Formula & Symmetry & System & Functional & Remark & Result \\
\hline
CdIn2SnO6 & R3 & +1.5% uniaxial strain along [1-100] & PBEsol & - & energy relative to the unstrained structure 1.477 meV per atom; uniaxial stress (tension positive) 2.459 GPa \\
BeSiAs$_{2}$ & No. 122 & in the BeSiP$_{2}$ lattice & LDA & - & computed lowest direct bandgap 0.499 eV \\
NbMoN$_{2}$ & No. 26 & - & LDA & - & mean density of states in a window of roughly ±0.2 eV centred on E$_{F}$ 0.411 states/eV per atom \\
CsBrI$_{2}$ & No. 166 & - & r2SCAN & doubtful & hole effective mass (harmonic mean over directions) 1.630 m_0 \\
Ag$_{2}$CdGeSe$_{2}$Te$_{2}$ & No. 5 & +1% [010] uniaxial strain, lateral dimensions fixed & r2SCAN & - & energy relative to the unstrained structure 0.519 meV per atom; uniaxial stress (tension positive) 0.565 GPa \\
YScInN$_{3}$ & No. 107 & biaxially strained by -0.8% in the (001) plane & LDA & - & cell volume per atom 12.4 A^3/atom \\
RbAuS2 & P4/mbm & - & HSEsol & - & computed energy gap 2.12 eV \\
BaLa$_{2}$Hg$_{3}$ & No. 123 & - & PBEsol & - & min. optical phonon freq. at Γ (imag. as negative) 37.84 cm^-1 \\
Sr$_{3}$AsCl$_{3}$ & No. 221 & - & PBEsol & - & hole effective mass (harmonic mean over directions) 0.355 m_0; VRH shear modulus G 22.31 GPa; Hill Young's modulus E$_{H}$ 55.22 GPa; elastic stiffness coefficient c$_{11}$ 86.20 GPa; elastic stiffness coefficient c$_{12}$ 9.50 GPa \\
AgCu$_{3}$In$_{2}$ & No. 156 & - & LDA & - & computed energy gap 0.00 eV \\
LiTlS & No. 156 & - & r2SCAN+D4 & - & min. optical phonon freq. at Γ (imag. as negative) 103.3 cm^-1; ⟨ε$_{∞}$⟩ 6.224; directionally averaged long-wavelength refractive index 2.495; refractive index difference n$_{e}$ − n$_{o}$ 0.025 \\
Au$_{5}$Ag & No. 189 & [0001]–[11$\bar{2}$0] shear strain: +0.75% & EAM (force field) & - & energy relative to the unstrained structure 0.070 meV per atom; shearing stress 0.176 GPa \\